B2 Ba1 Se6 (space group C2/m) by r²SCAN => calculated direct band gap 1.38 eV
Ba1 Ge1 O9 Si3 (space group Ama2) by r²SCAN => calculated direct band gap 4.84 eV
Ag2GeTe2Se (space group Cmc21) by HSE06+D3 => calculated direct band gap 0.87 eV, calculated band gap including spin-orbit coupling 0.67 eV, mass per unit volume 6.18 g/cm3, energy above the lowest-energy combination of other phases 70 meV/atom
TmBiO₃ (thulium bismuth oxide) (space group Ibca) by HSE06 (remark: 4f levels left out) => calculated direct band gap 3.26 eV, calculated band gap including spin-orbit coupling 2.98 eV
MgZn₂P₂ (magnesium zinc phosphide) (space group P-3m1) by HSE06 => calculated direct band gap 2.16 eV
Li2Cd3O4 (space group R-3m) by HSE06 => calculated direct band gap 2.01 eV, calculated band gap including spin-orbit coupling 1.93 eV
α-Zn₃(PO₄)₂ (space group C2/c) by HSE06 => calculated direct band gap 5.58 eV
chalcopyrite BeGeP₂ by HSE06 => calculated direct band gap 1.93 eV
As2 Br2 Rb5 (space group Cmce) by HSE06 => calculated direct band gap 0.70 eV
VO₂(B) by r2SCANh => calculated direct band gap 0.85 eV, mass per unit volume 4.08 g/cm3, energy above the lowest-energy combination of other phases 7 meV/atom; vs measured: density = 4.05 g/cm³ (VO2(B))
ZrPtSn intermetallic (space group F-43m) by HSE06 => calculated direct band gap 2.15 eV, calculated band gap including spin-orbit coupling 1.18 eV
Cd1 O6 Te1 Zr1 (space group P312) by HSE06 => calculated direct band gap 3.98 eV